First-principles data

Formula	Symmetry	Case	Method	Remark	Result
CaScPt2Ga2	P-3m1	Hf substituting for Sc, 1 in 6	r2SCAN+SOC	doubtful: it includes the strain energy of another functional's geometry	substitutional energy 0.33 eV
(001) MgAgF₄ surface	P2₁/c, #14	10.8 Å thick layer	PBEsol	-	near-Fermi-level density of states (DOS, window half-width ≈ 0.2 eV) 0.633 states/eV per atom